Simulation summary

crystal	space group	case	theory	remark	lattice relaxation energy in charge state 0, starting from the relaxed structure of charge state -1 [eV]	Huang–Rhys S of the final charge state 0 after a vertical transition at the geometry of charge state -1	effective phonon energy ħΩ in charge state 0, along the 0/-1 configuration coordinate [meV]	lattice relaxation energy in charge state -1, starting from the relaxed structure of charge state 0 [eV]	Huang–Rhys S of the final charge state -1 after a vertical transition at the geometry of charge state 0	effective phonon energy ħΩ in charge state -1, along the 0/-1 configuration coordinate [meV]
monoclinic hafnium(IV) oxide	P21/c	substitutional technetium on the hafnium site, net magnetization 3 μB (q = 0), 2 μB (q = -1)	DD-r2SCAN	such values missed their lab check	0.89	16	50	0.88	16	49